DFT results

| compound | space group | functional | remark | result |
|---|---|---|---|---|
| La<sub>2</sub>N | R-3m | DFT-r2SCAN | - | computed electronic band gap 0.0 eV |
| Y4Te3Se2S2 | C2/m | r2SCAN+rVV10, harmonic | - | r2SCAN frequency of the lowest optical mode at Γ (negative values denote imaginary frequencies) 8 cm^-1; max. phonon frequency at q = 0 (r2SCAN, without NAC) 310 cm^-1; minimum r2SCAN phonon frequency at cell-doubling zone-boundary points (negative if imaginary) -8 cm^-1; frequency of the leading phonon instability in r²SCAN (negative, 0 if no mode is unstable) -8 cm^-1; r²SCAN maximum phonon frequency ω<sub>max</sub> 316 cm^-1 |
| Mg<sub>2</sub>SnSiN<sub>4</sub> | I-42m | r2SCAN+rVV10 | - | elastic shear modulus 86 GPa; Young modulus 220 GPa |
| Mg(BF<sub>4</sub>)F | C2/c | DD-r2SCANH | - | computed electronic band gap 14.6 eV |
| LaGaBiSb | C2221 | DFT-r2SCAN | - | a* minus b* in the CIE L*a*b* colour space 1.9 |
| Tl<sub>2</sub>TiO<sub>3</sub> | Pnma | Slack's formula on r2SCAN+U's elastic constants | - | κ<sub>L</sub> (Slack, 300 K) 0.7 W/(m K) |
| Zn<sub>2</sub>SnGeP<sub>4</sub> | I-4 | r2SCANh | without LO-TO splitting | highest-frequency Γ mode without LO–TO splitting 382 cm^-1 |
| La<sub>2</sub>C<sub>2</sub>Te | C2/c | DFT-HSE06 | - | volumetric mass density 6.01 g/cc; ΔE vs. competing phases 14 meV/atom |
| RhTe<sub>6</sub>Cl<sub>3</sub> | R-3c | HSE06+D3 | - | computed electronic band gap 1.6 eV |
| Na<sub>3</sub>GeTaSi<sub>3</sub>O<sub>12</sub> | Ia-3 | DFT-r2SCAN | - | net magnetic moment μ 0.0 μ_B/atom |
| Th<sub>3</sub>Pt | Cmcm | Ziman's formula (on r2SCAN's electron-phonon coupling, with PBEsol's spin-orbit correction) | - | temperature coefficient of the phonon-limited resistivity at 300 K 0.341 % per K |
| Cu<sub>2</sub>AlSi<sub>2</sub> | P4/nmm | DFT-r2SCAN | - | inverse absorption coefficient α⁻¹ at 30.4 nm from time-dependent density functional theory 40.1 nm; inverse absorption coefficient α⁻¹ at 58.4 nm from time-dependent density functional theory 26.7 nm; TD-DFT reflectivity R at λ = 30.4 nm 0.28 %; TD-DFT reflectivity R at λ = 58.4 nm 6.4 % |